DFT-PBEsol predicts that Ni at the coherent Σ3 (112)[1-10] twin STGB of Mo (bcc) (1.37 solute atoms/nm²) (remark: the same calculation in r2SCAN missed its lab check) has a strongest-binding-site segregation energy, relative to the most stable site in bulk Mo (negative if bound) of -0.41 eV.